| formula | space group | case | theory | remark | result |
|---|---|---|---|---|---|
| C2 Hf2 N3 Zr3 | I4/mmm, No. 139 | - | HSE12s | - | density of states within about 0.2 eV of the Fermi level 0.206 states/eV per atom |
| As2 Ga1 Y6 | P-62m, No. 189 | (10-10) surface, 6.8 Å film | DFT-HSE06 | - | density of states within about 0.2 eV of the Fermi level 0.718 states/eV per atom |
| Mg3 Sc1 Y2 | P4/mmm, No. 123 | (110) surface, 10.4 Å film | DFT (LDA) | - | density of states within about 0.2 eV of the Fermi level 1.463 states/eV per atom |
| Ba1 Ge2 Ru2 | Fddd, No. 70 | - | BEEF-vdW | - | density of states within about 0.2 eV of the Fermi level 0.296 states/eV per atom |
| Mo2 Ta3 W1 | P4/mmm, No. 123 | (101) surface, 6.1 Å film | DFT-HSE06 | - | density of states within about 0.2 eV of the Fermi level 0.547 states/eV per atom |
| B6 Mg1 Sc2 | P6/mmm, No. 191 | (10-10) surface, 14.0 Å film | mBEEF | - | density of states within about 0.2 eV of the Fermi level 0.211 states/eV per atom |
| V4ZnAlC2 | P-6m2 | (11-20) surface, 4.3 Å film | DFT-PBEsol | - | density of states within about 0.2 eV of the Fermi level 0.639 states/eV per atom |
| Co2 Pt1 | - | (110)-oriented film, about 7 Å thick ({100} on the underlying cubic axes), with Fe for the outermost Co | DFT-PBEsol | - | density of states within about 0.2 eV of the Fermi level 1.173 states/eV per atom; spin polarisation near the Fermi level -54.62 %; largest spin moment on one atom 2.879 μB |
| AlNbC2 | R-3m | - | WC | - | density of states within about 0.2 eV of the Fermi level 0.191 states/eV per atom; mean Fermi velocity 6.747 10⁵ m/s |
| Au6 Ca1 La5 | Immm, No. 71 | (100) surface, 7.9 Å film | optB88-vdW | - | density of states within about 0.2 eV of the Fermi level 0.850 states/eV per atom |
| Si1 W2 | Fddd, No. 70 | (010) surface, 8.4 Å film | DFT-r2SCAN | - | density of states within about 0.2 eV of the Fermi level 0.677 states/eV per atom |
| Au1 Ca1 Ge1 Y1 | F-43m, No. 216 | (110) surface, 10.1 Å film | DFT (LDA) | doubtful | density of states within about 0.2 eV of the Fermi level 0.212 states/eV per atom |
| Nb5 Pd1 Ru6 | Immm, No. 71 | (010) surface, 10.1 Å film | HSEsol | - | density of states within about 0.2 eV of the Fermi level 0.412 states/eV per atom |
| Ag4 Cu1 In1 | Amm2, No. 38 | - | DFT-r2SCAN | - | density of states within about 0.2 eV of the Fermi level 0.288 states/eV per atom |
| Fe1 Pd6 Zn5 | C2/m, No. 12 | (100) surface, 13.0 Å film | optB88-vdW | - | density of states within about 0.2 eV of the Fermi level 0.442 states/eV per atom; spin polarisation near the Fermi level -39.78 %; largest spin moment on one atom 3.170 μB |
| Cu2 Ga1 La2 | Immm, No. 71 | - | DFT-HSE06 | - | density of states within about 0.2 eV of the Fermi level 0.756 states/eV per atom |